Simulation summary

Formula	System	Method	Calculated gap between the filled and empty levels at Γ (in a periodic sheet of 79 atoms) [eV]
one O atom on free-standing monolayer H-phase WSe2 with the closest cross-face pair of Se vacancies	atom at the site where it lands	HSE06-D3(BJ) on r²SCAN+rVV10 geometries	1.75